Q: What does HISS + transition-state theory with r2SCAN prefactors give for an O vacancy in amorphous In-Ga oxide (In:Ga = 1:2) (180-atom sample no. 3) (remark: a learned potential made the glass; not checked against measurements)?
A: The activation energy of the defect diffusion coefficient, charge +2, 100–400 °C is 1.50 eV and the log10 of the diffusion pre-exponential factor D_0 in cm²/s, charge state +2, 100 to 400 °C is 0.8.

Task: estimate the HISS + transition-state theory with r2SCAN prefactors result for amorphous indium silicon oxide (In:Si = 14:1 in atomic ratio) with interstitial hydrogen (number of atoms: 152, sample index: 6) (remark: a learned potential made the glass; the activation energy is too high, to judge by measurements on In-Ga-Zn oxides).
Answer: activation energy of the defect diffusion coefficient, charge +1, 100–400 °C 1.53 eV and log10 of the diffusion pre-exponential factor D_0 in cm²/s, charge state +1, 100 to 400 °C 0.0

Task: estimate the r2SCAN + transition-state theory result for interstitial H in amorphous In-Sn oxide (In:Sn = 5:1) (155-atom sample no. 3) (remark: a learned potential made the glass; the activation energy is too high, to judge by measurements on In-Ga-Zn oxides).
Answer: activation energy of the defect diffusion coefficient, charge +1, 100–400 °C 1.34 eV and log10 of the diffusion pre-exponential factor D_0 in cm²/s, charge state +1, 100 to 400 °C -0.6

Task: estimate the r2SCAN + transition-state theory result for interstitial H in amorphous In-W oxide (In:W = 5:1) (165-atom sample no. 1) (remark: a learned potential made the glass; the activation energy is too high, to judge by measurements on In-Ga-Zn oxides).
Answer: activation energy of the defect diffusion coefficient, charge +1, 100–400 °C 1.35 eV and log10 of the diffusion pre-exponential factor D_0 in cm²/s, charge state +1, 100 to 400 °C -1.0